As4 Ni7 Zr3 in No. 12 was studied in r2SCAN meta-GGA, where its permittivity at 633 nm (ε1) equals 5.0 and its permittivity at 633 nm (ε2) equals 21.

Within r2SCAN meta-GGA, NiAuSn2 in P-3m1 is found to have a resistivity times mean free path along worst axis of 15.7 ×10⁻¹⁶ Ω m².

Within r2SCAN meta-GGA, Sc5CS4 in I4/m is found to have an electrons per atom (filled shells, Sc 3d) of 1.9, an electrons per atom (filled shells, C 2p) of 3.5, a band centre from the Fermi level (filled shells, C 2p) of -2.80 eV, an electrons per atom (filled shells, S 3p) of 4.8 and a band centre from the Fermi level (filled shells, S 3p) of -5.40 eV.

In3 Ir2 Sr3 in No. 12 was studied in r2SCAN meta-GGA, where its interband ε2 (0.5 eV) equals 64, its interband ε2 (0.75 eV) equals 38, its interband ε2 (1 eV) equals 28, its interband ε2 (1.25 eV) equals 24, its interband ε2 (1.5 eV) equals 19 and its interband ε2 (2 eV) equals 11.